Computed values

Q: What does r2SCAN give for neutral Li at an interstitial site in In1 N7 Sc5 Y1 (No. 8) (28-atom cell)?
A: The computed widest gap near the Fermi level is 1.049 eV and the computed gap between filled and empty levels is 0.000 eV.

Task: estimate the PBE0-1/3 result for Mn on the Fe site in LiFeSi2O6 pyroxene (No. 15) (1 in 4) (remark: not the ground state).
Answer: computed widest gap near the Fermi level 5.223 eV, computed gap between filled and empty levels 5.223 eV, net spin moment of the cell 19 μB and largest spin moment on one atom 4.224 μB